Computed values

low-density a-InGaZnO₄ model with ρ = 4.75 g·cm⁻³, Ga atom (bonded to 4 O; 2.29 Å from the defect) at an O vacancy (charge +2; the missing O was bonded to 2 In and 1 Ga; nearest metals In at 2.2 Å, Ga at 2.3 Å, Zn at 2.8 Å and In at 3.3 Å) / r2SCAN meta-GGA (remark: such values missed their lab check; a learned potential made the glass; includes a lasting rearrangement of the glass) / ⁷¹Ga quadrupolar coupling constant C_Q: 25.5 MHz / electric field gradient asymmetry parameter: 0.42